| Formula | Space group | System | Theory | Result | experiment |
|---|---|---|---|---|---|
| Ac$_2$O$_3$ | No. 164 | at 4 GPa | HSE06+BSE | refractive index at 589 nm including excitonic effects 2.206 | - |
| LaScCN$_2$O$_2$ | No. 156 | - | HSE06 | V/N 14 Å³ per atom | - |
| Ba$_2$MgIn$_3$ | No. 8 | -0.75% biaxial strain in the (001) plane | SevenNet-l3i5 (machine-learned potential) | V/N 33 Å³ per atom | - |
| α-MgH$_2$ | No. 136 | - | RPA@r²SCAN | formation energy from the elements -0.3 eV/atom | formation enthalpy = -75.3 kJ/mol, or -0.26 eV/atom (rutile) |
| FeSnSi | No. 139 | - | PBEsol | calculated E$_g$ 0.0 eV | - |
| BeCdZn$_2$Te$_4$ | No. 160 | - | r²SCAN | frequency of the lowest Γ-point optical mode (negative values denote imaginary frequencies) 28.84 1/cm; ⟨ε$_∞$⟩ 7.549; long-wavelength refractive index n$_∞$ averaged over polarisation directions 2.748 | - |
| Ga$_4$Bi$_3$Sb | No. 215 | - | PBEsol | polycrystalline longitudinal sound velocity 3.287 km/s; isotropic aggregate V$_S$ 1.819 km/s; Debye temperature derived from elastic moduli 192.3 K | - |
| HfMo$_2$CN$_2$ | No. 107 | on the lattice of HfNb2CN2 | r²SCAN | product of resistivity and electron mean free path along the c direction 225.4 10⁻¹⁶ Ω m² | - |
| RuPdZnGa | No. 216 | - | r²SCAN | a-axis lattice constant 6.020 Å; D$_{calc}$ 10.43 g/cm3; average nearest-neighbor distance 2.607 Å | - |
| VB$_2$F$_8$ | No. 12 | - | HSE06+D3(BJ) | total magnetic moment per atom 0.3 Bohr magnetons per atom | - |
| NiRhF6 | R-3 | -1.2% biaxial strain in the (0001) plane | PBEsol | density of electronic states g(E) within roughly 0.2 eV on either side of the Fermi level 0.784 states/eV per atom; spin polarization around the Fermi energy -55.02 %; largest single-site spin moment (m$_{max}$) 1.741 μB; strain energy per atom 0.631 meV/atom; mean in-plane stress (negative in compression) -0.659 GPa | - |
| Ag$_2$CoAl$_3$ | No. 123 | - | PBEsol+DMFT | largest persistent d-electron local moment in the paramagnet 0.344 μB; largest equal-time local magnetic moment of any d shell 1.338 μB; quasiparticle mass enhancement 1/Z 1.485 | - |
| YBr$_3$ | No. 12 | - | HSE06 | calculated E$_g$ 4.8 eV | - |
| AuNO$_3$ | No. 167 | - | MS0 | formation energy from the elements 0.2 eV/atom | - |
| NaLiSrBr4 | Cm | at 1 GPa | TASK | calculated E$_g$ 7.0 eV | - |
| ordered Ba$_{0.8}$Ca$_{0.2}$Te | No. 139 | +2.4% biaxial strain in the (110) plane | PET-OMat-S (machine-learned potential) | V/N 44 Å³ per atom | - |